{"compound": "amorphous GeSe2", "system": "reaction Se-Se + HF → Se-F + H-Se of one molecule with one Se-Se bond, at one 2.31 Å bond picked as typical, with the attacked Se bonded to 1 Se and 1 Ge, and the leaving Se to 1 Se and 1 Ge at an angle of 100° to the bond, at the transition state", "method": "r2SCAN+rVV10", "remark": "a learned potential made the glass; the attacked bond doesn't fully break", "Bader charge of the attacked Se [e]": 0.26, "Bader charge of the leaving Se [e]": 0.07, "Bader charge of the molecule's F [e]": -0.69, "Bader charge of the transferred H [e]": 0.12}